Computed values

*CCHCHCHO + *O → *CCHCHCO + *OH on Ru(10-11); harmonic transition-state theory on rev-vdW-DF2 (remark: this method missed its lab check on barriers); common logarithm of the rate constant of the forward reaction in s⁻¹ per site, at 200 °C and unit coverages: -0.9; common logarithm of the rate constant of the forward reaction in s⁻¹ per site, at 300 °C and unit coverages: 1.6; common logarithm of the rate constant of the forward reaction in s⁻¹ per site, at 400 °C and unit coverages: 3.3; base-10 logarithm of the per-site reverse rate constant in s⁻¹ at 300 °C and unit coverages: 2.6
Ni(CO)₂* dissociation into Ni(CO)* and CO* on the Al/Ni-terminated NiAl(110) surface; harmonic transition-state theory on optB88-vdW//rev-vdW-DF2 (remark: the same calculation in rev-vdW-DF2 missed its lab check on barriers); log10(k1/s⁻¹), forward step, T = 200 °C: 7.5; log10(k1/s⁻¹), forward step, T = 300 °C: 8.4; log10(k1/s⁻¹), forward step, T = 400 °C: 9.1; base-10 logarithm of the per-site reverse rate constant in s⁻¹ at 300 °C and unit coverages: 11.3
the reaction CH3N(CH2)CCH2* → CH2CN(CH2)CH2* + H* on Si-terminated NiSi2(111); harmonic transition-state theory on rev-vdW-DF2 (remark: this method missed its lab check on barriers; the barrier may be too low, as DFT didn't follow the whole path); log10(k1/s⁻¹), forward step, T = 200 °C: 4.1; log10(k1/s⁻¹), forward step, T = 300 °C: 5.6; log10(k1/s⁻¹), forward step, T = 400 °C: 6.6; base-10 logarithm of the per-site reverse rate constant in s⁻¹ at 300 °C and unit coverages: 6.1
the reaction MoF* + H* → Mo* + HF* on Mo(321); harmonic transition-state theory on r2SCAN+rVV10//rev-vdW-DF2 (remark: the same calculation in rev-vdW-DF2 missed its lab check on barriers); common logarithm of the rate constant of the forward reaction in s⁻¹ per site, at 200 °C and unit coverages: -11.5; common logarithm of the rate constant of the forward reaction in s⁻¹ per site, at 300 °C and unit coverages: -7.2; common logarithm of the rate constant of the forward reaction in s⁻¹ per site, at 400 °C and unit coverages: -4.1; base-10 logarithm of the per-site reverse rate constant in s⁻¹ at 300 °C and unit coverages: 10.9
MoSi₂(110) surface step SiF₃N(CH₃)₂(a) → SiF₂N(CH₃)₂(a) + F(a) (tetragonal phase, Mo/Si-terminated); harmonic transition-state theory on RPBE//rev-vdW-DF2 (remark: DFT didn't follow the whole path; the reactant is unbound in this method, so this means little); log10(k1/s⁻¹), forward step, T = 200 °C: 5.7; log10(k1/s⁻¹), forward step, T = 300 °C: 6.8; log10(k1/s⁻¹), forward step, T = 400 °C: 7.6
the reaction CH2C(O)CHCHCHCH* + O* → CH2C(O)CHCCHCH* + OH* on Rh(111); harmonic transition-state theory on RPBE//rev-vdW-DF2; common logarithm of the rate constant of the forward reaction in s⁻¹ per site, at 200 °C and unit coverages: -2.1; common logarithm of the rate constant of the forward reaction in s⁻¹ per site, at 300 °C and unit coverages: 0.6; common logarithm of the rate constant of the forward reaction in s⁻¹ per site, at 400 °C and unit coverages: 2.6; base-10 logarithm of the per-site reverse rate constant in s⁻¹ at 300 °C and unit coverages: 2.5
SiHCH₃* ⟶ SiCH₃* + H* at the Si-terminated (011) facet of PtSi (lattice constants b < a < c); harmonic transition-state theory on RPBE//rev-vdW-DF2; log10(k1/s⁻¹), forward step, T = 200 °C: 7.9; log10(k1/s⁻¹), forward step, T = 300 °C: 8.8; log10(k1/s⁻¹), forward step, T = 400 °C: 9.4; base-10 logarithm of the per-site reverse rate constant in s⁻¹ at 300 °C and unit coverages: 4.8
splitting of chemisorbed AlCl₂ into adsorbed AlCl and a chlorine adatom on Al-terminated Al₃Ti(110); harmonic transition-state theory on r2SCAN+rVV10//rev-vdW-DF2 (remark: the same calculation in rev-vdW-DF2 missed its lab check on barriers); log10(k1/s⁻¹), forward step, T = 200 °C: 8.5; log10(k1/s⁻¹), forward step, T = 300 °C: 9.2; log10(k1/s⁻¹), forward step, T = 400 °C: 9.7; base-10 logarithm of the per-site reverse rate constant in s⁻¹ at 300 °C and unit coverages: 12.0
breakdown of CHCHO already adsorbed on cobalt (0001) into HCO* and CH*; harmonic transition-state theory on rev-vdW-DF2 (remark: this method missed its lab check on barriers); log10(k1/s⁻¹), forward step, T = 200 °C: 6.1; log10(k1/s⁻¹), forward step, T = 300 °C: 7.3; log10(k1/s⁻¹), forward step, T = 400 °C: 8.2; base-10 logarithm of the per-site reverse rate constant in s⁻¹ at 300 °C and unit coverages: 8.7
step in which adsorbed TiI₂ and adsorbed H react to give adsorbed TiI and adsorbed HI on N/Ti-terminated TiN(100); harmonic transition-state theory on rev-vdW-DF2 (remark: this method missed its lab check on barriers; the saddle is mainly another motion than the bond's breaking); common logarithm of the rate constant of the forward reaction in s⁻¹ per site, at 200 °C and unit coverages: -11.8; common logarithm of the rate constant of the forward reaction in s⁻¹ per site, at 300 °C and unit coverages: -7.3; common logarithm of the rate constant of the forward reaction in s⁻¹ per site, at 400 °C and unit coverages: -4.2; base-10 logarithm of the per-site reverse rate constant in s⁻¹ at 300 °C and unit coverages: 12.9
reaction Mo(N(CH3)2)2(NH3)* → Mo(N(CH3)2)2(NH2)* + H* on Mo/N-terminated β-Mo2N(001); harmonic transition-state theory on r2SCAN+rVV10//rev-vdW-DF2 (remark: the same calculation in rev-vdW-DF2 missed its lab check on barriers; the barrier may be too low, as DFT didn't follow the whole path); log10(k1/s⁻¹), forward step, T = 200 °C: 5.0; log10(k1/s⁻¹), forward step, T = 300 °C: 6.3; log10(k1/s⁻¹), forward step, T = 400 °C: 7.2; base-10 logarithm of the per-site reverse rate constant in s⁻¹ at 300 °C and unit coverages: 3.3
the reaction cyclo[CCH2CH2CHCHCH2CH2CH]* + O* → cyclo[CCH2CH2CCHCH2CH2CH]* + OH* on Ir(211); harmonic transition-state theory on r2SCAN+rVV10//rev-vdW-DF2 (remark: the same calculation in rev-vdW-DF2 missed its lab check on barriers); common logarithm of the rate constant of the forward reaction in s⁻¹ per site, at 200 °C and unit coverages: -5.2; common logarithm of the rate constant of the forward reaction in s⁻¹ per site, at 300 °C and unit coverages: -2.0; common logarithm of the rate constant of the forward reaction in s⁻¹ per site, at 400 °C and unit coverages: 0.3; base-10 logarithm of the per-site reverse rate constant in s⁻¹ at 300 °C and unit coverages: -2.1
Al(N(CH₃)₂)2Cl* → Al(N(CH₃)₂)Cl* + N(CH₃)₂* on the Al/Ir-terminated IrAl(110) surface; harmonic transition-state theory on rev-vdW-DF2 (remark: this method missed its lab check on barriers); log10(k1/s⁻¹), forward step, T = 200 °C: 5.0; log10(k1/s⁻¹), forward step, T = 300 °C: 6.5; log10(k1/s⁻¹), forward step, T = 400 °C: 7.6; base-10 logarithm of the per-site reverse rate constant in s⁻¹ at 300 °C and unit coverages: 6.4; base-10 logarithm of the reactive sticking coefficient at 300 °C: 0.0
the reaction WOCl3* → WCl3* + O* on Si-terminated tetragonal WSi2(112); harmonic transition-state theory on RPBE//rev-vdW-DF2 (remark: the surface itself rearranges; the saddle has no imaginary mode on a rigid slab; further bonds break past the saddle); log10(k1/s⁻¹), forward step, T = 200 °C: 10.8; log10(k1/s⁻¹), forward step, T = 300 °C: 11.2; log10(k1/s⁻¹), forward step, T = 400 °C: 11.5; base-10 logarithm of the per-site reverse rate constant in s⁻¹ at 300 °C and unit coverages: 0.3
the reaction CH3C(CH2)CH3* → CH3C(CH)CH3* + H* on Si-terminated TaSi2(10-12); harmonic transition-state theory on RPBE//rev-vdW-DF2 (remark: the reactant is unbound in this method, so this means little); log10(k1/s⁻¹), forward step, T = 200 °C: 6.4; log10(k1/s⁻¹), forward step, T = 300 °C: 7.6; log10(k1/s⁻¹), forward step, T = 400 °C: 8.5
*AlI₃ → *AlI₂ + *I on the Al/Co-terminated CoAl(110) facet; harmonic transition-state theory on optB88-vdW//rev-vdW-DF2 (remark: the same calculation in rev-vdW-DF2 missed its lab check on barriers; an adsorbate has partly split; it probably has a faster way to split); log10(k1/s⁻¹), forward step, T = 200 °C: 11.5; log10(k1/s⁻¹), forward step, T = 300 °C: 11.7; log10(k1/s⁻¹), forward step, T = 400 °C: 11.8